According to r²SCAN, CsRbZnSn (P2₁/m) has a m*_DOS (electrons) of 1.3 m0, a N_C (300 K) of 3.8e+19 cm⁻³, an energy separation to the next conduction band of 0.49 eV, a m_h* of 1.9 m0, an effective hole mass for density of states calculations of 3.8 m0 and an effective density of states in the valence band at 300 K of 1.9e+20 cm⁻³. At the r²SCAN level, Tl₂Ta₂(HP₅O₁₆)(PO₄)₂ (P2₁/m) shows a thallium 6s occupation number per atom of 1.9, a VBM-referenced center of mass of the occupied Tl 6s partial DOS of -1.63 eV, a thallium 6p occupation number per atom of 0.5, a VBM-referenced center of mass of the occupied Tl 6p partial DOS of -3.19 eV, a tantalum 5d occupation number per atom of 2.3 and a VBM-referenced center of mass of the occupied Ta 5d partial DOS of -5.55 eV. At the r²SCAN level, Mg₃CuGa₂ (Ibam) shows a mean Bader charge on magnesium atoms of 1.49 e, a mean Bader charge on copper atoms of -0.52 e and a mean Bader charge on gallium atoms of -1.97 e. According to r²SCAN+rVV10, TaTe₃ (P2₁/m) has a d_NN(Ta–Te) of 2.82 Å. At the r²SCAN level, Ba3Ir4Ge4 (I-43m) shows an average Bader volume of Ba of 24.7 Å^3, an average Bader volume of Ir of 22.9 Å^3 and an average Bader volume of Ge of 19.4 Å^3. At the r²SCAN level, YNiGe₂ (Cmcm) shows a modulus of rigidity of 44.7 GPa, an E of 118 GPa, a Poisson ratio of 0.32, a mass per unit volume of 6.91 g/cc, a bulk modulus of 108 GPa and an elastic anisotropy index Aᵁ of 0.52. At the r²SCAN level, Y₂HfZn₆ (P6/mmm) shows an elastic constant C11 of 184 GPa, an elastic constant C12 of 44.2 GPa, an elastic constant C13 of 57.9 GPa, an elastic constant C33 of 113 GPa and an elastic constant C44 of 55.4 GPa. According to r²SCAN, MgMnSe₂ (P4/mmm) has a d_NN(Mg–Se) of 2.72 Å and a d_NN(Mn–Se) of 2.72 Å.